Co2Ni2CuRu2 [Pm, monoclinic] was studied in DFT (PBEsol), where its formation energy equals 0.18 eV atom⁻¹.